DFT results

PBE predicts that a neutral O interstitial in CdZnIn4O8 [F-43m] (28-atom cell, from the pure elements) (remark: doubtful: it includes the strain energy of another functional's geometry) has a defect formation enthalpy ΔH_f of 1.86 eV.